According to harmonic transition-state theory on RPBE//rev-vdW-DF2, the reaction Ru(C6H6)(chd)* → Ru(chd)* + C6H6* on Ru(0001) precovered with 3.8 NH per nm² (1.59 nm² cell, chd: 1,3-cyclohexadiene) (remark: the path may rise further; only an estimate, as no saddle converged; may be too fast, as any rise to the separated fragments isn't counted; the reactant is unbound in this method, so this means little) has a log10(kf/s⁻¹) at 200 °C of 3.0, a log10(kf/s⁻¹) at 300 °C of 4.7 and a log10(kf/s⁻¹) at 400 °C of 5.8.